{"compound": "tetragonal lead cadmium selenide (PbCdSe₂)", "space_group": "No. 115", "method": "vdW-DF-C09", "remark": "without LO-TO splitting", "highest Γ-point phonon frequency [1/cm]": 185}
{"compound": "orthorhombic ordered Zn₀.₅Hg₀.₅S", "space_group": "No. 31", "method": "PET-OMAD-S (machine-learned potential)", "min. optical phonon freq. at Γ (imag. as negative) [1/cm]": 17.36}